When the reaction B-O-H* + ZrCl4 → B-O-ZrCl3* + HCl (next cycle's ligand exchange; following O-H* + BCl3 → O-BCl2* + HCl and then O-BCl2* + H2O → O-BCl(OH)* + HCl and then O-BCl(OH)* + H2O → O-B(OH)2* + HCl; the grafted B is bonded to one O of the surface) on α-cristobalite SiO2(101) with 4.9 single silanols per nm² (1.63 nm² cell) is calculated with HSE06-D3(BJ)//r2SCAN+rVV10, the E_LUMO of the reacted slab vs. vacuum (any gas-phase product removed) is -2.94 eV.
When cleavage of a bond to Cl in SiClN(C(CH₃)(NCH₃))(CH₃)* forming SiN(C(CH₃)(NCH₃))(CH₃)* and Cl* on CoSi₂(110) terminated by a mixed Co/Si layer is calculated with optB88-vdW//rev-vdW-DF2 (remark: the same calculation in rev-vdW-DF2 missed its lab check; the saddle is mainly another motion than the bond's breaking), the energy barrier for the surface reaction from the adsorbed initial state is 0.93 eV.
When the Cu_Ni substitutional defect at the (011) twin boundary of MnP-type NiSi (1.51 at/nm² of solute) is calculated with r²SCAN (remark: not checked against measurements), the energy of segregation from the same kind of site in bulk NiSi to the most stable site (negative if bound) is -0.30 eV.
We ran r²SCAN on a Si dangling bond (backed by two N and one O) with added Cl near the interface of Si2N2O on Si(001) (3.5 Å into the amorphous Si2N2O from interface 1) (remark: one site in one model; shallow levels aren't counted; a lower structure may be missing) and found that its stable defect charge state q from VBM to CBM of Si is 0.00 e.
When gaseous Al(OH)2 (name: dihydroxoaluminium) is calculated with binary-encounter-Bethe (BEB) theory on G0W0 levels//ωB97X-D3(BJ) (remark: not checked against measurements), the incident electron energy at maximum ionization cross section is 78 eV.
When an O atom (bonded to 1 In and 2 Ga at 1.84 to 2.14 Å) (the higher in coupling of 2 such) in a-InGaO (In:Ga = 1:5) (no defects, quench #3) is calculated with r²SCAN (remark: such values missed their lab check; a learned potential made the glass), the ¹⁷O quadrupole coupling C_Q (eQV_zz/h) is 5.86 MHz and the η_Q is 0.24.
When Si on Y's site next to a vacancy of O in cubic Y2O3 [Ia-3] (charge +2, spin 1/2, on the Y site with 6 O at a mean 2.28 Å, about C1 symmetry, nucleus: O with 1 Si at 1.68 Å and 3 Y at 2.46 to 2.76 Å, 2.46 Å from the atom with the most spin) is calculated with HSE, the ¹⁷O A-tensor eigenvalue of smallest magnitude is -11.2 MHz, the principal component of A(¹⁷O) with the second-largest magnitude is -11.3 MHz, the oxygen-17 hyperfine interaction tensor eigenvalue farthest from zero is -18.2 MHz and the core contribution to the ¹⁷O Fermi contact term is 1.44 MHz.
When the reaction MoCp2Cl2* → Mo(cyclo[CCHCHCHCH])CpCl2* + H* on Mo(110) precovered with 11.4 H per nm² (A = 1.75 nm²) is calculated with harmonic transition-state theory on RPBE//rev-vdW-DF2 (remark: any barrier to entering the layer is left out; may be too fast, as any rise to the separated fragments isn't counted), the log10 of the reactive sticking coefficient at 300 °C, neglecting site blocking by the layer is -10.3.
We ran r2SCAN+rVV10 on Bi-site Re in monoclinic BiSbTe₃ [#10] (ordered alloy) and found that its Bader charge on Re for defect charge state q = +1 is 0.55 e, its Bader charge on Re for defect charge state q = 0 is 0.44 e and its Bader charge on Re for defect charge state q = -1 is 0.34 e.
We ran r²SCAN on interstitial F in TiC [Fm-3m] (most stable site, F takes a site of C and pushes that atom out, F next to 6 Ti and 1 C, host C displaced off the lattice sites, F taken from HF with release of H2) (remark: not checked against measurements) and found that its solution energy without ZPE correction is 1.92 eV and its solution energy E_sol including zero-point energy is 1.86 eV.
When randomly distributed Sn_Ta substitutional defects in cubic Ta (tantalum metal) [#229] (mean over directions with stationary atoms, 3.0 defects for every 100 sites of the host lattice) is calculated with r2SCAN + Kubo-Greenwood on PBEsol geometries, the residual (zero-temperature) resistivity is 20.5 μΩ-cm and the residual electrical resistivity normalized by defect concentration is 6.8 μΩ cm per % of sites.
When the reaction Ru(PhEt)(chd)* → Ru(cyclo[C(CH2CH2)CHCHCHCHCH])(chd)* + H* on Ru(10-15) precovered with 1.2 PhEt per nm² (1.69 nm² cell, PhEt: ethylbenzene, chd: 1,3-cyclohexadiene) is calculated with rev-vdW-DF2 (remark: this method missed its lab check on clean surfaces' barriers; an adsorbate's ring lies on the surface, and has nearly left its metal), the energy barrier for the surface reaction from the adsorbed initial state is 0.98 eV.
When the V_C–F complex in tetragonal Ti₂CN [#141] (F coordinated to 6 Ti, one N atom shifted from its own site onto the C sublattice) is calculated with r²SCAN, the lowest of the three local vibrational mode energies of F (host atoms fixed) is 31 meV, the energy quantum of the second-highest of the three localised fluorine vibrations with the host held fixed is 33 meV and the highest vibrational mode energy ħω of F (host atoms fixed) is 35 meV.
We ran PBE0-D4//rev-vdW-DF2 on gaseous Dy(C5H5)2Cl in the saturated vapor over solid Dy(C5H5)2Cl (chain structure, space group P212121, 4 formula units per primitive cell) (remark: the same calculation in rev-vdW-DF2 missed its lab check on differences between like compounds; melting and decomposition are ignored; this method overstates metal-organics' vapor pressures, on average over tenfold; a very soft mode may overstate the entropy and pressure) and found that its mole fraction at the temperature giving a vapor pressure of 1 Torr is 5.9e-06.
When Cu on Zn's site next to Li on Zn's site in wurtzite ZnO [P63mc] (charge 0, spin 1, about Cs symmetry, nucleus: O with 1 Cu at 1.90 Å and 3 Zn at 2.02 to 2.04 Å, 1.9 Å from the atom with the most spin, mean of 2 alike) is calculated with HSE, the isotropic ¹⁷O hyperfine constant A_iso is -24.5 MHz, the anisotropic part b of the ¹⁷O hyperfine interaction (A∥ = a_iso + 2b) is -18.4 MHz, the e²qQ/h for ¹⁷O is -4.58 MHz, the quadrupolar asymmetry parameter η_Q is 0.12, the site spin magnetisation (Voronoi-cell integration) is 0.238 electrons and the site-projected net spin of s character (PAW sphere) is 0.008 electrons.
We ran LDA on r2SCAN+rVV10 geometries on a free-standing (111) film of 6 cation layers cut from monoclinic (P21/c) HfO2 (bare, doped with 1 Ti for Hf per 49 Å² cell, dopants in the middle layers) (remark: not checked against measurements) and found that its dissolution energy of rutile TiO₂ with displaced host cations forming monoclinic HfO₂ is 0.260 eV per Ti and its absolute difference in vacuum-level step between the doped and undoped films is 0.18 eV.
When a free-standing 0.73 nm thick (100) film of OsSi [Pm-3m] (5 atomic layers, both faces Si-terminated) is calculated with RPBE on rescaled r2SCAN geometries (remark: a lower magnetic state may have been missed; functionals differ widely on its moments), the highest atom-resolved magnetic moment is 0.00 Bohr magnetons.
We ran PBE0-D3(BJ)//ωB97X-D3(BJ) on the product complex of the gas-phase ligand exchange InH2F + BH3 → InH3 + BH2F (singlet) (remark: not checked against measurements) and found that its H_rel (298 K, separated reactants as zero) is -136.0 kJ/mol.
We ran r2SCAN-D4/SMD//B3LYP-D4 with no outer waters on the aqueous conversion of [Ni(NH3)4(H2O)2]³⁺ (octahedral, doublet) to [Ni(NH3)4(H2O)2]³⁺ (octahedral, quartet) (remark: not checked against measurements) and found that its Gibbs energy change under standard-state conditions at 25 °C is 123.2 kJ/mol.
We ran GGA-PBEsol on the band of the antisymmetric Hf-O stretch of O bonded to three Hf and Mo (mixed with the Hf-O stretch of OH bonded to two Hf; the higher in wavenumber of 2 such; one mode per cell) at the reacting site after the step O-H* + MoF6 → O-MoF5* + HF on hydroxylated monoclinic HfO₂(1̄11) slab carrying 2.3 bridging and 2.3 terminal OH groups per square nanometer (simulation cell of 1.3 nm²) (remark: not checked against measurements; other bonds also changed, which the equation doesn't show; the product may have lower forms; less sure, as it couples to atoms that were held; rough, from few k-points) and found that its per-cell infrared absorption intensity summed over x and y in the surface plane is 84 km/mol.
We ran HSE on an N dangling bond (backed by two Ga and one Al) near the interface of Si₃N₄ on the polar faces of Al₀.₂₅Ga₀.₇₅N (1.1 Å inside Al₀.₂₅Ga₀.₇₅N from interface 2, Si₃N₄/Al₀.₂₅Ga₀.₇₅N on the (0001̄) N face) (remark: one site in one model; this method failed its lab check on Si and SiC) and found that its 0/-1 trap level above the Al₀.₂₅Ga₀.₇₅N valence band edge is 1.59 eV.
When an extra Fe atom in amorphous Si3N4 (charge 0, mean over cells' lowest sites) is calculated with PBEsol on r2SCAN geometries (remark: not checked against measurements; a learned potential made the glass; the guest binds to a flaw of the glass in some cells; charge or spin leaves the guest in some cells; this method may prefer other sites), the dissolution energy relative to bulk Fe is 1.84 eV and the dissolution energy with respect to a free Fe atom is -3.82 eV.
When the etch step (*N)3Si(NH2) + HF(g) + HF(g) → (*N)3SiF + HF(g) + NH3(g) (HF replacing NH2, with a second HF as the proton's relay) on amorphous Si3N4 with 4.3 NH2 and 4.3 NH per nm² (site with one Si atom initially bonded to four N atoms (1.73, 1.73, 1.79, 1.79 Å), 1.16 nm² surface cell) is calculated with RPBE//r2SCAN+rVV10 (remark: not checked against measurements; its edge-sharing tetrahedra may be unusually reactive; one patch of a glass that a learned potential made; one site of one small amorphous model; the surface is metastable, as it has a lower form), the energy of the separated products relative to the separated reactants is -1.16 eV, the energy of the adsorbed products relative to the separated reactants, before desorption is -1.46 eV and the desorption energy (E_des) of both product molecules is 0.31 eV.
When an interstitial S atom in cubic Mo₃Si (trimolybdenum silicide) [#223] (H₂S and H₂ partial pressures of 1 bar each, compound formation neglected) is calculated with RPBE on rescaled r2SCAN geometries (remark: not checked against measurements), the log₁₀ solubility of S (S/host atomic ratio) at 100 °C is -79.0, the log₁₀ solubility of S (S/host atomic ratio) at 400 °C is -44.7 and the log₁₀ solubility of S (S/host atomic ratio) at 800 °C is -28.6.
We ran RPBE on rescaled r2SCAN geometries on a freestanding [110]-oriented nanowire, 1.05 nm in diameter, of cubic HfN (hafnium mononitride) [#225] (24-atom Hf₁₂N₁₂ repeat unit) (remark: this method missed its lab check on elements' work functions) and found that its work function Φ is 3.62 eV.
We ran r2SCAN+rVV10//rev-vdW-DF2 on the reaction TaH3Cp2* → TaH3(Cp)* + (Cp)* on N-terminated ε-TaN(10-11) (remark: the same calculation in rev-vdW-DF2 missed its lab check; it probably has a faster way to split) and found that its E_TS − E(gas-phase reactant) is -3.30 eV.
We ran r²SCAN on an O atom (bonded to 2 Ga and 1 Zn; 2.84 Å from the defect) at interstitial H (charge +1; as a hydroxyl; nearest metals Zn at 2.5 Å, Zn at 2.5 Å, In at 2.7 Å, In at 2.7 Å and In at 2.7 Å) in amorphous 1:1:2 indium-gallium-zinc oxide (remark: not checked against measurements; a learned potential made the glass; includes a lasting rearrangement of the glass; without the cell's charged background, about 0.2 eV higher per unit of positive charge; with the core hole its sign may differ) and found that its initial-state chemical shift of the O 1s binding energy from its mean in the defect-free film is -0.60 eV and its ΔE_B(O 1s, initial state) with respect to the same site in the defect-free cell is -0.30 eV.
When cyclo[CH(SiH₃)CHCHCHCH]* → (Cp)* + SiH₃* over ZrSi₂(021) with Si termination, indexed with c < a < b is calculated with harmonic transition-state theory on rev-vdW-DF2 (remark: this method missed its lab check on barriers), the log10 of the forward rate constant in s⁻¹ at 200 °C is 3.8, the log10 of the forward rate constant in s⁻¹ at 300 °C is 5.3, the log10 of the forward rate constant in s⁻¹ at 400 °C is 6.4, the log10 k_b (s⁻¹ per site, unit coverages) at 300 °C is -1.6 and the reactive sticking coefficient at 300 °C (log10) is -1.2.
We ran r²SCAN on an O atom (bonded to 2 Ga and 1 Zn; 3.89 Å from the defect) at interstitial H (charge -1; as H on metal; nearest metals Ga at 1.6 Å, Zn at 1.8 Å, Ga at 2.9 Å, Ga at 3.2 Å and Zn at 3.2 Å) in a-GaZnO (Ga:Zn = 2:1) (remark: such values missed their lab check; a learned potential made the glass; usually not the lowest form at this charge) and found that its ¹⁷O quadrupole coupling C_Q (eQV_zz/h) is 4.69 MHz and its η_Q is 0.66.
We ran HSE06 on r2SCAN+rVV10 geometries on La-doped, O-deficient tetragonal HfO₂ (P42/nmc) with La on 12.5% of cation sites and compensating vacancies on 3.12% of O sites (epitaxial constraint: polar phase (001), biaxial strain -2%, orientation of lowest energy for this phase, 1 SQS, Hf₂₈La₄O₆₂) (remark: not checked against measurements; the polar phase is strongly distorted; the tetragonal cell is distorted, and is tetragonal only on average) and found that its E_HOMO − E_HOMO(polar Pca2_1 film), anion-aligned is -0.13 eV and its CBM relative to the polar Pca21 film's CBM, anion-aligned is -0.06 eV.
When Al on Ge's site next to Y on Ge's site in α-quartz GeO2 [P3121] (charge -1, spin 1/2, about C1 symmetry, nucleus: Y with 4 O at 2.07 to 2.22 Å, part of the defect, 2.22 Å from the atom with the most spin) is calculated with PBEsol on HSE06 geometries, the site spin magnetisation (Voronoi-cell integration) is -0.003 electrons.
When gaseous HfCp (name: (cyclopentadienyl)hafnium) is calculated with G0W0@ωB97X-D3(BJ)//ωB97X-D3(BJ) (remark: not checked against measurements), the vertical ionization energy from occupied level 7 (counted from the HOMO, degenerate levels as one) is 14.1 eV, the vertical ionization energy from occupied level 8 (counted from the HOMO, degenerate levels as one) is 17.9 eV, the vertical ionization energy from occupied level 9 (counted from the HOMO, degenerate levels as one) is 18.4 eV, the vertical ionization energy from occupied level 10 (counted from the HOMO, degenerate levels as one) is 22.9 eV and the vertical ionization energy from occupied level 11 (counted from the HOMO, degenerate levels as one) is 27.3 eV.